- In2O3 (Ia-3) with I on 2.08% of the O sites (9.5×10²⁰ cm⁻³), periodic array of neutral dopants, at the undoped r2SCAN lattice, no spin-orbit coupling: HSE06 on r2SCAN geometries (remark: not checked against measurements) calculated mean energy of the second-lowest I p level in the gap (above the valence band edge) 0.68 eV, calculated bottom of the second-lowest I p level in the gap (above the valence band edge) 0.67 eV, calculated top of the second-lowest I p level in the gap (above the valence band edge) 0.70 eV, filling of the second-lowest I p level in the gap 100 %, share on I of the second-lowest I p level in the gap 27 %